DFT results

## reaction Ir(EtCp)(CO)2* → Ir(EtCp)(CO)* + CO* on Ir(111) precovered with 5.6 NH per nm², surface cell area 1.61 nm²
harmonic transition-state theory on RPBE//rev-vdW-DF2 results
remark: the layer has a lower arrangement that the search missed; the barrier may be too high, as the path starts above the reactants' lowest state; the layer rearranges into a higher form than its reference, and a lower one may exist; the search may have missed a lower arrangement of the layer; may be too fast, as any rise to the separated fragments isn't counted
log10 of the reaction probability per collision from the gas (300 °C, if the layer doesn't block it): -14.5

## the reaction Rh(EtCp)(chd)* → Rh(chd)* + (EtCp)* on Rh(111) precovered with 7.6 O per nm², 1.57 nm² cell, chd: 1,3-cyclohexadiene
harmonic transition-state theory on rev-vdW-DF2 results
remark: this method missed its lab check on clean surfaces' barriers; the layer has a lower arrangement that the search missed; counts from the reactant's rearranged layer; the top may be too high, as its layer is in a higher form than the reactant's; the search may have missed a lower arrangement of the layer; any barrier to entering the layer is left out; DFT didn't follow the whole path; may be too fast, as any rise to the separated fragments isn't counted
log10 of the reaction probability per collision from the gas (300 °C, if the layer doesn't block it): -6.7

## the reaction Si2H6* → 2 SiH3* on Ru(0001) precovered with 2.5 acac per nm², 1.59 nm² cell, acac: acetylacetonate
harmonic transition-state theory on r²SCAN+rVV10//rev-vdW-DF2 results
remark: the same calculation in rev-vdW-DF2 missed its lab check on clean surfaces' barriers; any barrier to entering the layer is left out
log10 of the reaction probability per collision from the gas (300 °C, if the layer doesn't block it): 0.0

## (CH₃)₂NNH₂* → CH₃N(CH₂)NH₂* + H* on Mo(110) precovered with 5.3 Br/nm², surface cell area 1.12 nm²
harmonic transition-state theory on rev-vdW-DF2 results
remark: this method missed its lab check on clean surfaces' barriers; any barrier to entering the layer is left out; may be too fast, as any rise to the separated fragments isn't counted
log10 of the reaction probability per collision from the gas (300 °C, if the layer doesn't block it): -0.3